DFT results

HSE06-D3(BJ)//r2SCAN+rVV10 predicts that the reaction (O)2Zr(NMe2)2* + H2O → (O)2Zr(NMe2)(OH)* + HNMe2 (co-reactant's ligand exchange; following O-H* + Zr(NMe2)4 → O-Zr(NMe2)3* + HNMe2 and then O-H* + O-Zr(NMe2)3* → (O)2Zr(NMe2)2* + HNMe2; the grafted Zr is bonded to four O of the surface) on hydroxylated monoclinic ZrO₂(1̄11) with 4.5 bridging OH/nm² (slab model with a 1.33 nm² lateral cell) (remark: r2SCAN+rVV10 missed its lab check on barriers; a higher saddle may lie on the way; the path ends above the lowest product, and the step's own rise may be far lower; the saddle covers only a later part of the step) has a max(Ej − Ei) over all states i and later states j of the reaction path, including the desorbed state of 1.65 eV.

RPBE//r2SCAN+rVV10 predicts that the etch step *Ru + *I → RuI(g) (the Ru is an adatom, and takes I from the terrace) on Ru(0001) + 1.0 I nm⁻² (terrace) (periodic surface cell, 1.01 nm² in area) (remark: not checked against measurements; its electronic state is in doubt; the open-shell product is less sure; the products lie above the transition state; the saddle covers only part of the step) has a largest cumulative energy rise from any state to a later one on the reaction and desorption pathway of 4.72 eV.

r2SCAN+rVV10 predicts that the etch step *AlF + *N + HF(g) + H2O(g) → *AlF-F + *N-H + H2O(g), where F is shared with Al (HF splitting its H-F bond over AlF and N, with H2O as the proton's relay) on AlN(101̄0) surface passivated with one fluorine atom on every top-layer aluminum and one hydrogen atom on every top-layer nitrogen (simulation box with 0.93 nm² in-plane area) (remark: not checked against measurements; a better way to the gas may need less) has a max(E_later − E_earlier) over all pairs of states on the reaction pathway, desorption included of 2.63 eV.

ωB97M-V//r2SCAN+rVV10 predicts that the ligand transfer F* + In(CH3)3 → CH3* + InF(CH3)2, which hands CH3 to a top Li atom (originally bonded to 5 F) on LiF(100) slab (periodic surface cell, 1.18 nm² in area) (remark: r2SCAN+rVV10 missed its lab check on barriers; a higher saddle may lie on the way; no saddle was found; the ligand ends on another atom) has a largest cumulative energy rise from any state to a later one on the reaction and desorption pathway of 3.05 eV.

HSE06-D3(BJ)//r2SCAN+rVV10 gives the ligand transfer F* + B(OCH3)3 → OCH3* + BF(OCH3)2, which hands OCH3 to a top Hf atom (originally bonded to 5 F and 3 O) on fluorinated m-HfO₂(1̄11) with 18.3 F/nm² (periodic surface cell, 1.31 nm² in area) (remark: r2SCAN+rVV10 missed its lab check on barriers; a higher saddle may lie on the way; other bonds change too; the barrier may be largely the molecule's release from another site; the product has a lower form; the starting site has a lower form; the surface is metastable, as it has a lower form) a largest cumulative energy rise from any state to a later one on the reaction and desorption pathway of 0.93 eV.

HSE06-D3(BJ)//r2SCAN+rVV10 gives the reaction O-H* + Y(MeCp)3 → O-Y(MeCp)2* + MeCpH (first ligand exchange) on hydroxylated bixbyite Y2O3(111), with 3.1 bridging OH per nm² (1.94 nm² cell) (remark: r2SCAN+rVV10 missed its lab check on barriers; a higher saddle may lie on the way; the path ends above the lowest product, and the step's own rise may be far lower) a max(Ej − Ei) over all states i and later states j of the reaction path, including the desorbed state of 1.55 eV.

HSE06-D3(BJ)//r2SCAN+rVV10 with a ωB97M-V cluster correction predicts that the reaction O-H* + Pd(acac)2 → O-Pd(acac)* + Hacac (first ligand exchange) on OH-terminated α-cristobalite SiO₂(101) with 4.9 OH nm⁻² as single silanols (simulation box cross-sectional area: 1.63 nm2) (remark: r2SCAN+rVV10 missed its lab check on barriers; the path ends above the lowest product, and the step's own rise may be far lower) has an overall barrier Eb (biggest climb from any state to a downstream state, up to and including desorption) of 2.59 eV.

r2SCAN+rVV10 on rescaled rev-vdW-DF2 geometries gives outward diffusion of F at the Mo(111) surface (the most weakly bound atom of an adsorbed layer of 5.8 F atoms/nm² (3 per cell), with the others left on the surface, from its most stable site up to 2.15 Å deep to that on the surface) (remark: not checked against measurements; a lower route may have been missed) an overall activation energy (no ZPE) of 0.36 eV.

RPBE on rescaled rev-vdW-DF2 geometries predicts that outward hopping of N at the Al termination of NiAl(100) (from the preferred subsurface site in the top 2.15 Å to the preferred adsorption site, at 1.5 N atoms per nm²) (remark: not checked against measurements) has an overall activation energy (no ZPE) of 0.25 eV.

r2SCAN+rVV10 predicts that the etch step *Ti + *OH + HBr(g) → *Ti-Br + H2O(g) (HBr turning OH into H2O; once the site has reacted with 1 HBr) on clean TiO₂ anatase (101) (simulation box with 1.16 nm² in-plane area) (remark: not checked against measurements; a higher saddle may lie on the way; includes a rearrangement after desorption; the barrier may be largely the molecule's release from another site) has a max(E_later − E_earlier) over all pairs of states on the reaction pathway, desorption included of 0.85 eV.

ωB97M-V//r2SCAN+rVV10 gives the ligand transfer F* + AlCl(CH3)2 → Cl* + AlF(CH3)2, which hands Cl to a top Zn atom (originally bonded to 5 F; already with 1 Cl in place of as many F) on ZnF2(110) (1.65 nm² cell) (remark: r2SCAN+rVV10 missed its lab check on barriers; a higher saddle may lie on the way; a lower path may exist; other bonds change too; the product has a lower form) a largest cumulative energy rise from any state to a later one on the reaction and desorption pathway of 2.50 eV.

r2SCAN+rVV10 predicts that the reaction O-H* + La(iPrCp)3 → O-La(iPrCp)2* + iPrCpH (first ligand exchange) on hydroxyl-covered (0001) face of hexagonal La₂O₃ with an areal density of 10.0 OH nm⁻² (slab model with a 1.20 nm² lateral cell) (remark: this method missed its lab check on barriers; a higher saddle may lie on the way) has a max(Ej − Ei) over all states i and later states j of the reaction path, including the desorbed state of 1.24 eV.

BEEF-vdW on rescaled rev-vdW-DF2 geometries gives diffusion of subsurface P toward the Al/Sc-terminated Al₃Sc(111) surface (from the preferred subsurface site in the top 2.15 Å to the preferred adsorption site, at 1.1 P atoms per nm²) (remark: not checked against measurements; a host atom moved far off its site; metastable, as a structure with a displaced host atom lies over 1 eV lower; the saddle leads to a state with a displaced host atom) an overall activation energy (no ZPE) of 0.09 eV.

HSE06-D3(BJ)//r2SCAN+rVV10 gives the ligand transfer F* + In(CH3)3 → CH3* + InF(CH3)2, which hands CH3 to a top Hf atom (originally bonded to 6 F) on HfF₄(100) slab (periodic surface cell, 1.52 nm² in area) (remark: r2SCAN+rVV10 missed its lab check on barriers; a more strongly bound state lies off this path) a largest cumulative energy rise from any state to a later one on the reaction and desorption pathway of 1.91 eV.

rev-vdW-DF2//r2SCAN+rVV10 gives the reaction Si-H* + Sn(iPr)(NMe2)3 → Si-Sn(iPr)(NMe2)2* + HNMe2 (ligand exchange on a hydrogen-ended surface) on Si(100)-(2×1), with one H on each dimer atom (1.18 nm² cell) (remark: not checked against measurements; includes a rearrangement after desorption) an overall barrier Eb (biggest climb from any state to a downstream state, up to and including desorption) of 0.30 eV.

HSE06-D3(BJ)//r2SCAN+rVV10 predicts that the ligand transfer F* + SiBr4 → Br* + SiFBr3, which hands Br to a top Al atom (originally bonded to 6 F) on α-AlF₃(011̄2) at its sixfold-coordinated site (periodic surface cell, 1.92 nm² in area) (remark: r2SCAN+rVV10 missed its lab check on barriers; a more strongly bound state lies off this path; the saddle may be that of another motion) has a largest cumulative energy rise from any state to a later one on the reaction and desorption pathway of 0.60 eV.

RPBE//r2SCAN+rVV10 predicts that the reaction O-H* + Mn(iPr-amd)2 → O-Mn(iPr-amd)* + HiPr-amd (first ligand exchange; iPr-amd = N,N'-diisopropylacetamidinato) on hydroxylated α-Al2O3(0001), with 15.3 bridging OH per nm² (1.37 nm² cell) (remark: r2SCAN+rVV10 missed its lab check on barriers) has a max(Ej − Ei) over all states i and later states j of the reaction path, including the desorbed state of 2.49 eV.

rev-vdW-DF2//r2SCAN+rVV10 gives the reaction N-H* + ZrCp(NMe2)3 → N-Zr(C5H5)(NMe2)2* + HNMe2 (first ligand exchange) on TiN(111) terminated by a full NH layer at the next N lattice sites (slab model with a 0.93 nm² lateral cell) (remark: r2SCAN+rVV10 missed its lab check on barriers; a lower path may exist; crowded by its periodic images; includes a rearrangement after desorption) a max(Ej − Ei) over all states i and later states j of the reaction path, including the desorbed state of 1.59 eV.

BEEF-vdW on rescaled rev-vdW-DF2 geometries predicts that diffusion of subsurface O toward the Co/Si-terminated CoSi₂(110) surface (O coverage 4.9 atoms/nm² (4 per cell), most weakly bound atom moving from its most stable subsurface site (depth ≤ 2.15 Å) to its most stable surface site, the rest staying adsorbed) (remark: not checked against measurements; a whole plane shifted sideways, so it may depend on the slab's size) has an overall activation energy (no ZPE) of 0.65 eV.

RPBE//r2SCAN+rVV10 gives the ligand transfer F* + GaCl3 → Cl* + GaFCl2, which hands Cl to a top In atom (originally bonded to 3 O and 3 F) on fluorinated bixbyite In₂O₃(111) with 3.4 F/nm² (periodic surface cell, 1.78 nm² in area) (remark: r2SCAN+rVV10 missed its lab check on barriers; a higher saddle may lie on the way; a more strongly bound state lies off this path; the reagent may bind far more strongly at the surface's O) a largest cumulative energy rise from any state to a later one on the reaction and desorption pathway of 1.54 eV.

ωB97M-V//r2SCAN+rVV10 predicts that the ligand transfer F* + SiH2Cl2 → Cl* + SiH2FCl, which hands Cl to a top Ga atom (originally bonded to 3 F and 2 O) on fluorinated β-Ga2O3(010), with 11.6 F per nm² (1.37 nm² cell) (remark: r2SCAN+rVV10 missed its lab check on barriers; a lower path may exist; a more strongly bound state lies off this path; the ligand ends on another atom; the surface is metastable, as it has a lower form) has a largest cumulative energy rise from any state to a later one on the reaction and desorption pathway of 0.15 eV.

rev-vdW-DF2 gives oxygen in-diffusion at the N-terminated ε-TaN(101̄1) surface (4.8 at./nm² of adsorbed O (4 per simulation cell), surface-to-subsurface migration of the weakest-bound atom between its most stable sites, final depth up to 2.15 Å, others as surface spectators) (remark: not checked against measurements; the saddle leads to a state with a displaced host atom; the saddle leads to a state with another adatom moved) an overall activation energy (no ZPE) of 3.26 eV, a ZPE correction to the activation energy of -0.02 eV and a frequency prefactor evaluated at 300 °C of 6.8e+12 s⁻¹.

rev-vdW-DF2//r2SCAN+rVV10 gives the ligand transfer F* + SiCl(CH3)3 → Cl* + SiF(CH3)3, which hands Cl to a top Zr atom (originally bonded to 6 F) on (100) face of β-ZrF₄ (periodic surface cell, 1.54 nm² in area) (remark: r2SCAN+rVV10 missed its lab check on barriers; a lower path may exist; a more strongly bound state lies off this path) a largest cumulative energy rise from any state to a later one on the reaction and desorption pathway of 0.94 eV.

r2SCAN+rVV10 on rescaled rev-vdW-DF2 geometries predicts that the inward B diffusion step at the RhAl(110) surface terminated by Al and Rh (boron at 1.3 atoms per nm², moving from its lowest energy minimum at depths up to 2.15 Å to its lowest at depths of 2.15 to 4.3 Å) (remark: not checked against measurements) has an overall activation energy (no ZPE) of 2.55 eV.

rev-vdW-DF2 predicts that diffusion of subsurface O toward the Al/Co-terminated CoAl(110) surface (O coverage 4.4 atoms/nm² (3 per cell), most weakly bound atom moving from its most stable subsurface site (depth ≤ 2.15 Å) to its most stable surface site, the rest staying adsorbed) (remark: not checked against measurements; a lower route may have been missed; the saddle leads to a state with another adatom moved) has an overall activation energy (no ZPE) of 0.55 eV, a ZPE correction to the activation energy of -0.01 eV and a frequency prefactor evaluated at 300 °C of 5.2e+12 s⁻¹.

r2SCAN+rVV10 predicts that the reaction N-H* + Cu(hfac)2 → N-Cu(hfac)* + Hhfac (first ligand exchange) on NH₂/NH-terminated β-Si₃N₄(0001) (6.0 NH₂ nm⁻², 6.0 NH nm⁻²) (slab model with a 1.50 nm² lateral cell) (remark: this method missed its lab check on barriers; the path ends above the lowest product, and the step's own rise may be far lower) has a max(Ej − Ei) over all states i and later states j of the reaction path, including the desorbed state of 1.96 eV.

rev-vdW-DF2 gives out-diffusion of H toward the ferromagnetic Ni(100) surface (from the preferred subsurface site in the top 2.15 Å to the preferred adsorption site, at 1.8 H atoms per nm²) (remark: this method missed its lab check) an overall activation energy (no ZPE) of 0.32 eV, a ZPE correction to the activation energy of 0.03 eV and a frequency prefactor evaluated at 300 °C of 8e+12 s⁻¹.

r2SCAN+rVV10 on rescaled rev-vdW-DF2 geometries predicts that inward diffusion of N at the Rh(100) surface (the most weakly bound atom of an adsorbed layer of 10.4 N atoms/nm² (6 per cell), with the others left on the surface, from its most stable site up to 2.15 Å deep to that 2.15 to 4.3 Å deep) (remark: not checked against measurements; a whole plane shifted sideways, so it may depend on the slab's size; metastable, as a structure with one of the layer's atoms under the surface lies lower) has an overall activation energy (no ZPE) of 0.84 eV.

r2SCAN+rVV10 on rescaled rev-vdW-DF2 geometries predicts that outward diffusion of B at the Si/Ti-terminated Ti5Si3(0001) surface (2.1 B atoms/nm², from its most stable site up to 2.15 Å deep to that on the surface) (remark: not checked against measurements; the slab may have a lower magnetic state) has an overall activation energy (no ZPE) of 2.51 eV.

rev-vdW-DF2 gives H in-diffusion at Si-terminated ZrSi₂(021) (axes c < a < b, 1.6 H atoms/nm², from its most stable site up to 2.58 Å deep to that 2.58 to 5.16 Å deep) (remark: not checked against measurements) an overall activation energy (no ZPE) of 0.53 eV, a ZPE correction to the activation energy of -0.03 eV and a frequency prefactor evaluated at 300 °C of 8.7e+12 s⁻¹.

rev-vdW-DF2 predicts that N in-diffusion at Si-terminated NbSi₂(101̄2) (4.9 at./nm² of adsorbed N (5 per simulation cell), surface-to-subsurface migration of the weakest-bound atom between its most stable sites, final depth up to 2.15 Å, others as surface spectators) (remark: not checked against measurements) has an overall activation energy (no ZPE) of 1.12 eV, a ZPE correction to the activation energy of -0.04 eV and a frequency prefactor evaluated at 300 °C of 1.1e+13 s⁻¹.

RPBE//r2SCAN+rVV10 gives the reaction CH3(g) + H* → CH4(g) (abstraction by a radical) at a surface Sn atom next to Ge on Ge(001) surface with a 2×1 surface unit cell and H termination (slab model with a 2.56 nm² lateral cell) (remark: r2SCAN+rVV10 missed its lab check on barriers; no saddle was found; the barrier from the intact adsorbed state is unknown) a max(Ej − Ei) over all states i and later states j of the reaction path, including the desorbed state of 0.00 eV.